Simulation summary

Q: What does r²SCAN with a full core hole give for an O atom (neighbours Zn at 1.87 Å (which has 4 O), Zn at 1.97 Å (4 O), In at 2.03 Å (5 O); 3.18 Å from the defect) at an O vacancy (charge +2; the missing O was bonded to 2 In and 2 Zn; nearest metals In at 2.0 Å, In at 2.2 Å, Zn at 2.7 Å, Zn at 3.2 Å and Zn at 3.7 Å) in amorphous In-Ga-Zn oxide (In:Ga:Zn = 1:3:2) (1 eV broadening, energy scale calibrated to ZnO's measured peak) (remark: such values missed their lab check; a learned potential made the glass)?
A: The O K-edge absorption threshold (taken at a cross-section of 0.25 Mb) is 531.20 eV, the O K-edge XAS centroid (528–548 eV) is 538.50 eV, the O K-edge XAS peak position (1st of 4 peaks) is 534.0 eV, the O K-edge XAS peak position (peak 2 of 4) is 538.2 eV, the O K-edge XAS peak energy E_peak (3rd of 4) is 542.0 eV and the X-ray absorption peak energy E_p (O K edge, 4th of 4 peaks) is 544.0 eV.

Q: What does r²SCAN with a full core hole give for an O atom (neighbours Zn at 1.93 Å (which has 4 O), In at 2.06 Å (5 O), In at 2.13 Å (6 O)) in amorphous InGaZnO4 cooled from the melt at 270 K/ps (non-defective cell, melt-quench realization 6, spectrum broadened by 1 eV, photon energies calibrated using the experimental ZnO peak) (remark: such values missed their lab check; a learned potential made the glass)?
A: The O K-edge absorption threshold (taken at a cross-section of 0.25 Mb) is 531.10 eV, the O K-edge XAS centroid (528–548 eV) is 538.50 eV, the O K-edge XAS peak position (1st of 2 peaks) is 533.5 eV and the O K-edge XAS peak position (peak 2 of 2) is 538.3 eV.

Task: estimate the r²SCAN with half a core hole result for the O atom (of those within 4 Å) whose 1s level changes most at an O vacancy (charge +2) in amorphous GaZnO_x (Ga/Zn = 5/1) (remark: such values missed their lab check; a learned potential made the glass; some sites include a lasting rearrangement of the glass).
Answer: photon energy at which the O K-edge cross-section first reaches 0.25 Mb, averaged over the 5 sites bonded to 3 Ga and 1 Zn (1 eV broadening, calibrated to the measured ZnO peak) 532.70 eV, normalized first moment of the O K-edge absorption spectrum over 528–548 eV (1 eV broadening, calibrated to the measured ZnO peak, 35-site average) 539.07 eV, O K-edge XANES centroid energy (min. of 35 sites, range 528–548 eV, broadening 1 eV, calibrated to the expt. ZnO peak) 538.61 eV, O K-edge absorption centroid (528–548 eV, 1 eV broadening, calibrated to the measured ZnO peak, maximum over 35 sites) 539.57 eV, O K-edge centroid scatter (1σ, 35 sites) 0.27 eV and centre of gravity of the oxygen K-edge absorption spectrum in the range 528–548 eV (broadened by 1 eV, calibrated to the experimental ZnO peak), mean for the 6 sites with 2 Ga and 1 Zn nearest neighbours 539.06 eV

Task: estimate the r²SCAN with a full core hole result for an O atom (neighbours Zn at 2.00 Å (which has 4 O), Zn at 2.00 Å (3 O), Zn at 2.14 Å (4 O), In at 2.22 Å (6 O); 3.25 Å from the defect) at an O vacancy (charge 0; the missing O was bonded to 4 Zn; nearest metals Zn at 1.6 Å, Zn at 1.8 Å, Zn at 1.8 Å, Zn at 2.2 Å and Zn at 2.7 Å) in amorphous InZnO_x (In/Zn = 1/5) (broadening = 1 eV, energy calibrated to expt. ZnO peak) (remark: such values missed their lab check; a learned potential made the glass; it may ionize in a larger cell).
Answer: O K-edge absorption threshold (taken at a cross-section of 0.25 Mb) 531.45 eV, O K-edge XAS centroid (528–548 eV) 538.39 eV, O K-edge XAS peak position (1st of 3 peaks) 533.4 eV, O K-edge XAS peak position (peak 2 of 3) 537.2 eV and O K-edge XAS peak energy E_peak (3rd of 3) 541.9 eV

Task: estimate the r²SCAN with half a core hole result for an O atom (of a hydroxyl; neighbours In at 2.22 Å (which has 5 O), In at 2.23 Å (5 O), In at 2.23 Å (6 O); H at 1.019 Å; 1.02 Å from the defect) at interstitial H (charge +1; as a hydroxyl; nearest metals Ga at 2.4 Å, In at 2.6 Å, In at 2.6 Å, In at 2.7 Å and In at 2.9 Å) in amorphous InGaO_x (In/Ga = 1/1) (broadening = 1 eV, energy calibrated to expt. ZnO peak) (remark: such values missed their lab check; a learned potential made the glass).
Answer: O K-edge absorption threshold (taken at a cross-section of 0.25 Mb) 532.84 eV, O K-edge XAS centroid (528–548 eV) 540.15 eV, O K-edge XAS peak position (1st of 3 peaks) 534.5 eV, O K-edge XAS peak position (peak 2 of 3) 540.4 eV and O K-edge XAS peak energy E_peak (3rd of 3) 546.0 eV

Q: What does LAK with a full core hole on r²SCAN geometries give for an O atom (neighbours Ga at 1.86 Å (which has 4 O), Ga at 1.88 Å (4 O), Ga at 1.99 Å (5 O)) in amorphous GaZnO_x (Ga/Zn = 1/1) (non-defective cell, melt-quench realization 6, spectrum broadened by 1 eV, photon energies calibrated using the experimental ZnO peak) (remark: such values missed their lab check; a learned potential made the glass)?
A: The O K-edge absorption threshold (taken at a cross-section of 0.25 Mb) is 532.93 eV, the O K-edge XAS centroid (528–548 eV) is 538.60 eV and the X-ray energy at which the O K-edge absorption has its only peak is 535.3 eV.

Task: estimate the r²SCAN with half a core hole result for an O atom (of a hydroxyl; neighbours Ga at 1.90 Å (which has 4 O), Ga at 2.24 Å (5 O), Zn at 2.28 Å (4 O); H at 0.979 Å; 0.98 Å from the defect) at interstitial H (charge +1; as a hydroxyl; nearest metals Ga at 2.4 Å, Zn at 2.5 Å, Zn at 2.5 Å, Zn at 2.7 Å and Zn at 2.7 Å) in amorphous Ga-Zn oxide (Ga:Zn = 1:2) (1 eV broadening, energy scale calibrated to ZnO's measured peak) (remark: such values missed their lab check; a learned potential made the glass; includes a lasting rearrangement of the glass).
Answer: O K-edge absorption threshold (taken at a cross-section of 0.25 Mb) 534.08 eV, O K-edge XAS centroid (528–548 eV) 540.25 eV and X-ray energy at which the O K-edge absorption has its only peak 539.0 eV

Task: estimate the LAK with a full core hole on r²SCAN geometries result for an O atom (neighbours Ga at 1.90 Å (which has 6 O), Ga at 1.93 Å (5 O), In at 2.06 Å (6 O)) in amorphous InGaO_x (In/Ga = 2/1) (non-defective cell, melt-quench realization 2, spectrum broadened by 1 eV, photon energies calibrated using the experimental ZnO peak) (remark: such values missed their lab check; a learned potential made the glass).
Answer: O K-edge absorption threshold (taken at a cross-section of 0.25 Mb) 532.17 eV, O K-edge XAS centroid (528–548 eV) 539.05 eV, O K-edge XAS peak position (1st of 3 peaks) 534.3 eV, O K-edge XAS peak position (peak 2 of 3) 538.0 eV and O K-edge XAS peak energy E_peak (3rd of 3) 541.5 eV

Q: What does r²SCAN with a full core hole give for the mean spectrum of 64 random O atoms in amorphous InGaO_x (In/Ga = 3/1) (without defects, with a broadening of 1 eV, energy calibration based on the measured peak position of ZnO) (remark: such values missed their lab check; a learned potential made the glass)?
A: The O K-edge absorption threshold (taken at a cross-section of 0.25 Mb) is 531.77 eV, the O K-edge XAS centroid (528–548 eV) is 538.38 eV, the O K-edge XAS peak position (1st of 2 peaks) is 533.8 eV and the O K-edge XAS peak position (peak 2 of 2) is 538.0 eV.

Task: estimate the r²SCAN with half a core hole result for an O atom (neighbours Zn at 1.96 Å (which has 4 O), Zn at 1.96 Å (4 O), Zn at 2.01 Å (4 O), Zn at 2.02 Å (4 O)) in amorphous GaZnO_x (Ga/Zn = 1/5) (non-defective cell, melt-quench realization 7, spectrum broadened by 1 eV, photon energies calibrated using the experimental ZnO peak) (remark: such values missed their lab check; a learned potential made the glass).
Answer: O K-edge absorption threshold (taken at a cross-section of 0.25 Mb) 531.63 eV, O K-edge XAS centroid (528–548 eV) 539.15 eV, O K-edge XAS peak position (1st of 3 peaks) 534.3 eV, O K-edge XAS peak position (peak 2 of 3) 537.9 eV and O K-edge XAS peak energy E_peak (3rd of 3) 544.9 eV

Q: What does r²SCAN with half a core hole give for an O atom (neighbours Ga at 1.85 Å (which has 5 O), Ga at 1.89 Å (5 O), In at 2.28 Å (5 O)) in amorphous InGaO_x (In/Ga = 1/2) (non-defective cell, melt-quench realization 3, spectrum broadened by 1 eV, photon energies calibrated using the experimental ZnO peak) (remark: such values missed their lab check; a learned potential made the glass)?
A: The O K-edge absorption threshold (taken at a cross-section of 0.25 Mb) is 532.54 eV, the O K-edge XAS centroid (528–548 eV) is 539.09 eV, the O K-edge XAS peak position (1st of 3 peaks) is 536.0 eV, the O K-edge XAS peak position (peak 2 of 3) is 538.2 eV and the O K-edge XAS peak energy E_peak (3rd of 3) is 544.3 eV.

Q: What does r²SCAN with a full core hole give for an O atom (neighbours Ga at 1.82 Å (which has 5 O), Zn at 1.95 Å (5 O), In at 2.21 Å (6 O)) in a-In–Ga–Zn–O with cation ratio In:Ga:Zn = 3:1:1 (non-defective cell, melt-quench realization 7, spectrum broadened by 1 eV, photon energies calibrated using the experimental ZnO peak) (remark: such values missed their lab check; a learned potential made the glass)?
A: The O K-edge absorption threshold (taken at a cross-section of 0.25 Mb) is 532.01 eV, the O K-edge XAS centroid (528–548 eV) is 538.76 eV, the O K-edge XAS peak position (1st of 3 peaks) is 534.6 eV, the O K-edge XAS peak position (peak 2 of 3) is 538.0 eV and the O K-edge XAS peak energy E_peak (3rd of 3) is 542.4 eV.

Q: What does r²SCAN with a full core hole give for an O atom (neighbours Ga at 1.87 Å (which has 4 O), In at 2.13 Å (6 O), In at 2.16 Å (5 O)) in a-In–Ga–Zn–O with cation ratio In:Ga:Zn = 4:2:3 (non-defective cell, melt-quench realization 6, spectrum broadened by 1 eV, photon energies calibrated using the experimental ZnO peak) (remark: such values missed their lab check; a learned potential made the glass)?
A: The O K-edge absorption threshold (taken at a cross-section of 0.25 Mb) is 531.71 eV, the O K-edge XAS centroid (528–548 eV) is 538.64 eV, the O K-edge XAS peak position (1st of 4 peaks) is 533.5 eV, the O K-edge XAS peak position (peak 2 of 4) is 536.0 eV, the O K-edge XAS peak energy E_peak (3rd of 4) is 543.7 eV and the X-ray absorption peak energy E_p (O K edge, 4th of 4 peaks) is 545.5 eV.

Task: estimate the r²SCAN with a full core hole result for an O atom (neighbours Ga at 1.94 Å (which has 5 O), In at 2.06 Å (5 O), In at 2.11 Å (6 O)) in a-In–Ga–Zn–O with cation ratio In:Ga:Zn = 10:1:1 (quenched sample #4, defects: none, rearranged to lower energy, broadening: 1 eV, energy calibration: measured ZnO peak) (remark: such values missed their lab check; a learned potential made the glass).
Answer: O K-edge absorption threshold (taken at a cross-section of 0.25 Mb) 531.21 eV, O K-edge XAS centroid (528–548 eV) 538.43 eV, O K-edge XAS peak position (1st of 2 peaks) 534.3 eV and O K-edge XAS peak position (peak 2 of 2) 541.2 eV

Q: What does r²SCAN with a full core hole give for an O atom (of a hydroxyl; neighbours Ga at 1.84 Å (which has 4 O), In at 2.15 Å (6 O); H at 0.987 Å; 0.99 Å from the defect) at interstitial H (charge +1; as a hydroxyl; nearest metals Ga at 2.2 Å, Ga at 2.5 Å, In at 2.6 Å, Ga at 2.8 Å and Ga at 3.0 Å) in amorphous In-Ga oxide (In:Ga = 1:5) (1 eV broadening, energy scale calibrated to ZnO's measured peak) (remark: such values missed their lab check; a learned potential made the glass)?
A: The O K-edge absorption threshold (taken at a cross-section of 0.25 Mb) is 534.02 eV, the O K-edge XAS centroid (528–548 eV) is 539.68 eV, the O K-edge XAS peak position (1st of 3 peaks) is 536.0 eV, the O K-edge XAS peak position (peak 2 of 3) is 537.9 eV and the O K-edge XAS peak energy E_peak (3rd of 3) is 547.1 eV.

Task: estimate the LAK with a full core hole on r²SCAN geometries result for an O atom (neighbours Zn at 2.06 Å (which has 5 O), In at 2.15 Å (5 O), In at 2.24 Å (6 O), In at 2.40 Å (5 O); 3.84 Å from the defect) at an O vacancy (charge 0; the missing O was bonded to 4 In; nearest metals In at 1.8 Å, In at 2.0 Å, In at 2.8 Å, In at 2.8 Å and In at 3.7 Å) in amorphous InZnO_x (In/Zn = 5/1) (broadening = 1 eV, energy calibrated to expt. ZnO peak) (remark: such values missed their lab check; a learned potential made the glass; the structure isn't a minimum in HSE06; it may ionize in a larger cell; includes a lasting rearrangement of the glass).
Answer: O K-edge absorption threshold (taken at a cross-section of 0.25 Mb) 531.29 eV, O K-edge XAS centroid (528–548 eV) 538.24 eV, O K-edge XAS peak position (1st of 3 peaks) 532.7 eV, O K-edge XAS peak position (peak 2 of 3) 534.2 eV and O K-edge XAS peak energy E_peak (3rd of 3) 535.9 eV

Q: What does r²SCAN with a full core hole give for an O atom (neighbours In at 2.06 Å (which has 5 O), In at 2.07 Å (6 O), In at 2.13 Å (5 O)) in amorphous In-Ga-Zn oxide (In:Ga:Zn = 3:2:1) (defect-free, quenched sample 6, 1 eV broadening, energy scale calibrated to ZnO's measured peak) (remark: such values missed their lab check; a learned potential made the glass)?
A: The O K-edge absorption threshold (taken at a cross-section of 0.25 Mb) is 531.48 eV, the O K-edge XAS centroid (528–548 eV) is 538.24 eV, the O K-edge XAS peak position (1st of 3 peaks) is 533.0 eV, the O K-edge XAS peak position (peak 2 of 3) is 536.6 eV and the O K-edge XAS peak energy E_peak (3rd of 3) is 538.6 eV.

Q: What does r²SCAN with a full core hole give for an O atom (neighbours Zn at 1.93 Å (which has 5 O), Zn at 1.95 Å (4 O), Ga at 2.05 Å (5 O), In at 2.47 Å (4 O); 3.47 Å from the defect) at an O vacancy (charge 0; the missing O was bonded to 1 In, 1 Ga and 1 Zn; nearest metals Ga at 1.5 Å, In at 1.8 Å, Zn at 2.5 Å, Ga at 3.3 Å and Ga at 3.5 Å) in a-In–Ga–Zn–O with cation ratio In:Ga:Zn = 1:4:1 (broadening = 1 eV, energy calibrated to expt. ZnO peak) (remark: such values missed their lab check; a learned potential made the glass)?
A: The O K-edge absorption threshold (taken at a cross-section of 0.25 Mb) is 531.88 eV, the O K-edge XAS centroid (528–548 eV) is 538.49 eV, the O K-edge XAS peak position (1st of 3 peaks) is 534.9 eV, the O K-edge XAS peak position (peak 2 of 3) is 538.0 eV and the O K-edge XAS peak energy E_peak (3rd of 3) is 546.6 eV.

Q: What does LAK with a full core hole on r²SCAN geometries give for an O atom (of a hydroxyl; neighbours Zn at 2.00 Å (which has 4 O), In at 2.21 Å (5 O), In at 2.27 Å (6 O); H at 0.971 Å; 0.97 Å from the defect) at interstitial H (charge +1; as a hydroxyl; nearest metals Zn at 2.2 Å, Ga at 2.5 Å, In at 2.6 Å, In at 2.9 Å and In at 2.9 Å) in amorphous In-Ga-Zn oxide (In:Ga:Zn = 3:1:2) (1 eV broadening, energy scale calibrated to ZnO's measured peak) (remark: such values missed their lab check; a learned potential made the glass)?
A: The O K-edge absorption threshold (taken at a cross-section of 0.25 Mb) is 533.67 eV, the O K-edge XAS centroid (528–548 eV) is 539.35 eV, the O K-edge XAS peak position (1st of 2 peaks) is 536.2 eV and the O K-edge XAS peak position (peak 2 of 2) is 540.4 eV.

Q: What does r²SCAN with a full core hole give for an O atom (neighbours Ga at 1.85 Å (which has 4 O), Ga at 1.86 Å (4 O), Ga at 1.93 Å (3 O); 3.13 Å from the defect) at an O vacancy (charge 0; the missing O was bonded to 3 Ga; nearest metals Ga at 1.4 Å, Ga at 1.6 Å, Ga at 2.3 Å, Ga at 3.4 Å and Zn at 3.4 Å) in amorphous GaZnO_x (Ga/Zn = 2/1) (broadening = 1 eV, energy calibrated to expt. ZnO peak) (remark: such values missed their lab check; a learned potential made the glass)?
A: The O K-edge absorption threshold (taken at a cross-section of 0.25 Mb) is 533.01 eV, the O K-edge XAS centroid (528–548 eV) is 538.86 eV, the O K-edge XAS peak position (1st of 3 peaks) is 534.6 eV, the O K-edge XAS peak position (peak 2 of 3) is 538.7 eV and the O K-edge XAS peak energy E_peak (3rd of 3) is 546.2 eV.

Q: What does r²SCAN with half a core hole give for an O atom (neighbours In at 2.04 Å (which has 6 O), In at 2.07 Å (5 O), In at 2.18 Å (6 O)) in a-In–Ga–Zn–O with cation ratio In:Ga:Zn = 4:1:1 (non-defective cell, melt-quench realization 6, spectrum broadened by 1 eV, photon energies calibrated using the experimental ZnO peak) (remark: such values missed their lab check; a learned potential made the glass)?
A: The O K-edge absorption threshold (taken at a cross-section of 0.25 Mb) is 531.19 eV, the O K-edge XAS centroid (528–548 eV) is 537.96 eV, the O K-edge XAS peak position (1st of 2 peaks) is 533.5 eV and the O K-edge XAS peak position (peak 2 of 2) is 539.9 eV.

Task: estimate the LAK with a full core hole on r²SCAN geometries result for an O atom (neighbours Zn at 1.99 Å (which has 4 O), In at 2.12 Å (5 O), In at 2.21 Å (5 O), In at 2.25 Å (6 O)) in a-In–Ga–Zn–O with cation ratio In:Ga:Zn = 2:2:1 (non-defective cell, melt-quench realization 5, spectrum broadened by 1 eV, photon energies calibrated using the experimental ZnO peak) (remark: such values missed their lab check; a learned potential made the glass).
Answer: O K-edge absorption threshold (taken at a cross-section of 0.25 Mb) 531.91 eV, O K-edge XAS centroid (528–548 eV) 538.03 eV, O K-edge XAS peak position (1st of 3 peaks) 533.5 eV, O K-edge XAS peak position (peak 2 of 3) 536.7 eV and O K-edge XAS peak energy E_peak (3rd of 3) 540.1 eV

Q: What does r²SCAN with half a core hole give for an O atom (neighbours Zn at 1.94 Å (which has 4 O), In at 2.13 Å (5 O), In at 2.24 Å (5 O), In at 2.24 Å (6 O)) in amorphous InZnO_x (In/Zn = 1/1) (non-defective cell, melt-quench realization 6, spectrum broadened by 1 eV, photon energies calibrated using the experimental ZnO peak) (remark: such values missed their lab check; a learned potential made the glass)?
A: The O K-edge absorption threshold (taken at a cross-section of 0.25 Mb) is 531.44 eV, the O K-edge XAS centroid (528–548 eV) is 538.34 eV, the O K-edge XAS peak position (1st of 4 peaks) is 533.7 eV, the O K-edge XAS peak position (peak 2 of 4) is 537.8 eV, the O K-edge XAS peak energy E_peak (3rd of 4) is 540.3 eV and the X-ray absorption peak energy E_p (O K edge, 4th of 4 peaks) is 545.3 eV.

Task: estimate the LAK with a full core hole on r²SCAN geometries result for an O atom (neighbours Ga at 1.78 Å (which has 4 O), In at 2.05 Å (5 O), Zn at 2.10 Å (5 O)) in amorphous In-Ga-Zn oxide (In:Ga:Zn = 1:1:2) (defect-free, quenched sample 5, 1 eV broadening, energy scale calibrated to ZnO's measured peak) (remark: such values missed their lab check; a learned potential made the glass).
Answer: O K-edge absorption threshold (taken at a cross-section of 0.25 Mb) 531.19 eV, O K-edge XAS centroid (528–548 eV) 538.62 eV, O K-edge XAS peak position (1st of 3 peaks) 535.2 eV, O K-edge XAS peak position (peak 2 of 3) 538.0 eV and O K-edge XAS peak energy E_peak (3rd of 3) 542.3 eV

Task: estimate the r²SCAN with a full core hole result for an O atom (neighbours Zn at 1.95 Å (which has 4 O), Zn at 2.05 Å (5 O), In at 2.14 Å (4 O), In at 2.27 Å (6 O); 1.93 Å from the defect) at an O vacancy (charge +2; the missing O was bonded to 1 In and 3 Zn; nearest metals Zn at 2.3 Å, In at 2.3 Å, Zn at 2.6 Å, Zn at 2.7 Å and Zn at 2.7 Å) in amorphous In-Zn oxide (In:Zn = 1:3) (1 eV broadening, energy scale calibrated to ZnO's measured peak) (remark: such values missed their lab check; a learned potential made the glass).
Answer: O K-edge absorption threshold (taken at a cross-section of 0.25 Mb) 531.54 eV, O K-edge XAS centroid (528–548 eV) 538.43 eV, O K-edge XAS peak position (1st of 3 peaks) 534.6 eV, O K-edge XAS peak position (peak 2 of 3) 541.1 eV and O K-edge XAS peak energy E_peak (3rd of 3) 544.9 eV

Q: What does r²SCAN with a full core hole give for an O atom (of a hydroxyl; neighbours Ga at 1.87 Å (which has 4 O), Zn at 2.10 Å (5 O); H at 0.985 Å; 0.98 Å from the defect) at interstitial H (charge +1; as a hydroxyl; nearest metals Ga at 2.4 Å, Ga at 2.8 Å, Ga at 2.8 Å, Zn at 2.8 Å and Ga at 2.9 Å) in a-In–Ga–Zn–O with cation ratio In:Ga:Zn = 1:2:1 (broadening = 1 eV, energy calibrated to expt. ZnO peak) (remark: such values missed their lab check; a learned potential made the glass; includes a lasting rearrangement of the glass)?
A: The O K-edge absorption threshold (taken at a cross-section of 0.25 Mb) is 533.53 eV, the O K-edge XAS centroid (528–548 eV) is 539.54 eV and the X-ray energy at which the O K-edge absorption has its only peak is 537.6 eV.